{"compound": "InSb₂S₄I", "space_group": "C2/m, #12", "method": "r2SCAN+rVV10", "crystallographic density D_x [g cm⁻³]": 5.00, "decomposition energy ΔE_d (compound minus competing phases) [meV atom⁻¹]": 35, "cohesive energy [eV atom⁻¹]": 3.21}
{"compound": "GaAs", "method": "r2SCAN", "crystallographic density D_x [g cm⁻³]": 5.27, "cohesive energy [eV atom⁻¹]": 3.30, "observed": "density = 5.318 g/cm³ (cubic, 300 K), cohesive energy = 3.25 eV per atom (zincblende)"}
{"compound": "Ta5Ga2C3", "space_group": "R-3m", "method": "r2SCAN", "crystallographic density D_x [g cm⁻³]": 13.26, "decomposition energy ΔE_d (compound minus competing phases) [meV atom⁻¹]": 0, "cohesive energy [eV atom⁻¹]": 7.44, "DOS at the Fermi level [per eV per atom]": 0.20}
{"compound": "TaRu₃", "space_group": "Pm3̄m, #221", "method": "PBEsol", "crystallographic density D_x [g cm⁻³]": 14.04, "decomposition energy ΔE_d (compound minus competing phases) [meV atom⁻¹]": 39, "DOS at the Fermi level [per eV per atom]": 1.06}
{"compound": "Zn₃BeS₄", "space_group": "I4̄2m, #121", "method": "r2SCAN", "crystallographic density D_x [g cm⁻³]": 3.81, "decomposition energy ΔE_d (compound minus competing phases) [meV atom⁻¹]": 12, "cohesive energy [eV atom⁻¹]": 3.53}
{"compound": "CaNiGe₂", "space_group": "Cmcm, #63", "method": "r2SCAN", "crystallographic density D_x [g cm⁻³]": 5.56, "decomposition energy ΔE_d (compound minus competing phases) [meV atom⁻¹]": -12, "cohesive energy [eV atom⁻¹]": 4.19, "DOS at the Fermi level [per eV per atom]": 0.42}
{"compound": "Sr₂BeN₂", "space_group": "I4/mmm, #139", "method": "r2SCAN", "crystallographic density D_x [g cm⁻³]": 4.09, "decomposition energy ΔE_d (compound minus competing phases) [meV atom⁻¹]": -32, "cohesive energy [eV atom⁻¹]": 4.38}
{"compound": "KPb2(CO3)2F", "space_group": "P63/mmc", "method": "r2SCAN+rVV10", "crystallographic density D_x [g cm⁻³]": 5.94, "decomposition energy ΔE_d (compound minus competing phases) [meV atom⁻¹]": -10, "cohesive energy [eV atom⁻¹]": 5.18, "observed": "density = 5.807 g/cm³ (X-ray density)"}
{"compound": "Fe₇Ge", "space_group": "I4/mmm, #139", "method": "r2SCAN", "crystallographic density D_x [g cm⁻³]": 7.93, "decomposition energy ΔE_d (compound minus competing phases) [meV atom⁻¹]": 66, "cohesive energy [eV atom⁻¹]": 4.55, "DOS at the Fermi level [per eV per atom]": 0.50}
{"compound": "CaGe", "space_group": "Cmcm", "method": "r2SCAN", "crystallographic density D_x [g cm⁻³]": 3.80, "decomposition energy ΔE_d (compound minus competing phases) [meV atom⁻¹]": -48, "cohesive energy [eV atom⁻¹]": 3.74, "DOS at the Fermi level [per eV per atom]": 0.34}
{"compound": "PtAlO₂", "space_group": "R3̄m, #166", "method": "r2SCAN", "crystallographic density D_x [g cm⁻³]": 10.17, "decomposition energy ΔE_d (compound minus competing phases) [meV atom⁻¹]": -9, "cohesive energy [eV atom⁻¹]": 5.94, "DOS at the Fermi level [per eV per atom]": 0.12}
{"compound": "La₂Sc₂O", "space_group": "P3̄m1, #164", "method": "r2SCAN", "crystallographic density D_x [g cm⁻³]": 5.51, "decomposition energy ΔE_d (compound minus competing phases) [meV atom⁻¹]": 159, "cohesive energy [eV atom⁻¹]": 4.88, "DOS at the Fermi level [per eV per atom]": 1.18}
{"compound": "CoAl₆Ge₂", "space_group": "P6̄2m, #189", "method": "r2SCAN", "crystallographic density D_x [g cm⁻³]": 4.29, "decomposition energy ΔE_d (compound minus competing phases) [meV atom⁻¹]": 65, "cohesive energy [eV atom⁻¹]": 3.89, "DOS at the Fermi level [per eV per atom]": 0.17}
{"compound": "Sr2Sc2O5", "space_group": "C2/m", "method": "r2SCAN", "crystallographic density D_x [g cm⁻³]": 4.32, "decomposition energy ΔE_d (compound minus competing phases) [meV atom⁻¹]": 92, "cohesive energy [eV atom⁻¹]": 6.28}
{"compound": "ZrMo₂O₈", "space_group": "P3̄m1, #164", "method": "rev-vdW-DF2", "crystallographic density D_x [g cm⁻³]": 3.77, "decomposition energy ΔE_d (compound minus competing phases) [meV atom⁻¹]": 14, "observed": "ZrMo2O8 (phase not stated): density = 3.9 g/cm³"}
{"compound": "Ti₂NiRhSb₂", "space_group": "R3m, #160", "method": "r2SCAN+rVV10", "crystallographic density D_x [g cm⁻³]": 7.70, "decomposition energy ΔE_d (compound minus competing phases) [meV atom⁻¹]": 49, "cohesive energy [eV atom⁻¹]": 5.08, "DOS at the Fermi level [per eV per atom]": 0.60}
{"compound": "ordered AgAlTe₁.₅S₀.₅", "space_group": "C2, #5", "method": "r2SCAN", "crystallographic density D_x [g cm⁻³]": 5.07, "decomposition energy ΔE_d (compound minus competing phases) [meV atom⁻¹]": 31, "cohesive energy [eV atom⁻¹]": 3.37}
{"compound": "Al2Ge2O7", "space_group": "C2/c", "method": "r2SCAN", "crystallographic density D_x [g cm⁻³]": 4.09, "decomposition energy ΔE_d (compound minus competing phases) [meV atom⁻¹]": 33, "cohesive energy [eV atom⁻¹]": 5.61}
{"compound": "Sr₂Ni₉Ge", "space_group": "Cmmm, #65", "method": "r2SCAN", "crystallographic density D_x [g cm⁻³]": 7.48, "decomposition energy ΔE_d (compound minus competing phases) [meV atom⁻¹]": 78, "cohesive energy [eV atom⁻¹]": 4.20, "DOS at the Fermi level [per eV per atom]": 0.73}
{"compound": "Ca₇Sn₁₆IrO₃₂", "space_group": "P1, #1", "method": "r2SCAN", "crystallographic density D_x [g cm⁻³]": 5.62, "decomposition energy ΔE_d (compound minus competing phases) [meV atom⁻¹]": 177, "cohesive energy [eV atom⁻¹]": 4.89}
{"compound": "Nb3Mo2Ru", "space_group": "P4/mmm", "method": "r2SCAN", "crystallographic density D_x [g cm⁻³]": 9.64, "decomposition energy ΔE_d (compound minus competing phases) [meV atom⁻¹]": 23, "cohesive energy [eV atom⁻¹]": 6.36, "DOS at the Fermi level [per eV per atom]": 0.75}
{"compound": "Mo₂GaC MAX phase", "space_group": "P6₃/mmc, #194", "method": "PBEsol", "crystallographic density D_x [g cm⁻³]": 8.73, "decomposition energy ΔE_d (compound minus competing phases) [meV atom⁻¹]": 17, "DOS at the Fermi level [per eV per atom]": 0.56, "observed": "density = 8.79 g/cm³ (theoretical density from lattice parameters)"}
{"compound": "Ba₃SrNb₂O₉", "space_group": "P3̄m1, #164", "method": "r2SCAN", "crystallographic density D_x [g cm⁻³]": 5.86, "decomposition energy ΔE_d (compound minus competing phases) [meV atom⁻¹]": 8, "cohesive energy [eV atom⁻¹]": 6.27}
{"compound": "LiIrSn₄", "space_group": "I4/mcm, #140", "method": "r2SCAN", "crystallographic density D_x [g cm⁻³]": 8.96, "decomposition energy ΔE_d (compound minus competing phases) [meV atom⁻¹]": -23, "cohesive energy [eV atom⁻¹]": 3.91, "DOS at the Fermi level [per eV per atom]": 0.20}